- rutile VO2 (P42/mnm): r2SCAN+U formation energy -2.46 eV per atom; vs measured: formation enthalpy -713 kJ/mol, or -2.46 eV/atom (tetragonal)
- MoO<sub>7</sub>Y<sub>2</sub> (P2<sub>1</sub>/c): r2SCAN+rVV10 density 4.73 g/cm³, energy above competing phases 88 meV/atom, cohesive energy 6.32 eV/atom
- Ti4CoC4 (P4/nmm): GGA-PBEsol bulk modulus 247 GPa
- Ge<sub>6</sub>Pt<sub>6</sub>RhY<sub>4</sub> (Im-3m): r²SCAN theoretical band gap 0.00 eV
- AgO<sub>5</sub>RuTa (Pc): r²SCAN volume 11.9 Å³ per atom
- GdO<sub>4</sub>Ru (112) (Pca2<sub>1</sub>): r²SCAN (remark: may be polar) surface energy 1.24 J/m²
- β-MnO2 (P42/mnm): r2SCAN+U, by a search for non-collinear orders net moment with spins free to turn 0.00 μB per formula unit
- AlRu<sub>3</sub>Sb<sub>4</sub> (P2/m): r2SCAN+rVV10 magnetic moment 0.00 μB per atom
- O<sub>6</sub>TcTi<sub>2</sub> (001) (C2/m): r²SCAN surface energy 0.73 J/m²
- As<sub>3</sub>Ga<sub>2</sub>Sb (P3m1): r2SCAN+rVV10 formation energy -0.25 eV per atom
- tetragonal V2ScGdGe2 (I4mm, no. 107), double counting: fixed, bands: r2scan, kelvin: 600: r2SCAN+DMFT at 600 K with a fixed double counting, paramagnetic paramagnet's gap by DMFT 0.0 eV, mass enhancement by DMFT 1.40, electronic heat capacity coefficient γ by DMFT, per formula unit 20.8 mJ/(mol K²), paramagnet's largest lasting local moment along one axis by DMFT 0.70 μB, largest instantaneous local moment along one axis by DMFT 1.99 μB
- C<sub>3</sub>Mn<sub>4</sub>N (P-43m): r²SCAN bulk modulus 154 GPa
- Fe5Pt3 (I4/mmm): r²SCAN volume 13.6 Å³ per atom
- Ba<sub>2</sub>IrO<sub>5</sub> (Pnma): r²SCAN largest atomic moment 1.02 μB, magnetisation 0.00 T, lead of parallel spins over the best other order -61 meV per magnetic atom
- NiO<sub>6</sub>P<sub>2</sub> (C2/c): r²SCAN volume 11.0 Å³ per atom
- Cl<sub>4</sub>Mn<sub>3</sub>Te<sub>2</sub> (Pnnm): r2SCAN+rVV10 largest atomic moment 4.40 μB, magnetisation 0.00 T, lead of parallel spins over the best other order -56 meV per magnetic atom
- Ce<sub>3</sub>ErEuN<sub>5</sub> (P2<sub>1</sub>/m): r²SCAN (remark: 4f moments left out; the magnetic order is undecided) largest atomic moment 6.52 μB, magnetisation 0.62 T, size of the spin polarisation at Fermi level 76 %, lead of parallel spins over the best other order 0.0 meV per magnetic atom
- Ga<sub>2</sub>Sb<sub>2</sub>TeZn (Imm2): r²SCAN density 5.53 g/cm³, energy above competing phases 34 meV/atom
- Hf<sub>3</sub>InN<sub>5</sub> (P6<sub>3</sub>/mmc): r²SCAN density 7.50 g/cm³, energy above competing phases 260 meV/atom, cohesive energy 6.27 eV/atom
- N<sub>5</sub>Ti<sub>3</sub>V<sub>2</sub> (P2/c), double counting: following, bands: pbesol, kelvin: 600: PBEsol+DMFT at 600 K, paramagnetic paramagnet's gap by DMFT 0.0 eV
- PPtS<sub>4</sub>Sb (C2/m): r2SCAN+rVV10 formation energy -0.24 eV per atom
- LiWO2 (C2/c): r2SCAN+U density 9.39 g/cm³, energy above competing phases 247 meV/atom
- InPt<sub>6</sub>Ti (Fm-3m): r²SCAN formation energy -0.67 eV per atom
- CuLaSiTe<sub>4</sub> (Cc): r2SCAN+rVV10 volume 30.4 Å³ per atom